Ga₂TeS₂ (space group I4₁md); WC (remark: doubtful: it includes the strain energy of another functional's geometry); formation enthalpy: -0.6 eV per atom
HfCr₂SiC₄ (space group P3m1); AM05; formation enthalpy: 0.2 eV per atom